Simulation summary

compound	space group	system	method	average volume per atom [Å³ per atom]
AgHgPTe4	No. 7	-	DFT-PBEsol	29.2
HfVSi2O7	C2	at 4.5 GPa	DFT (r2SCAN)	11.3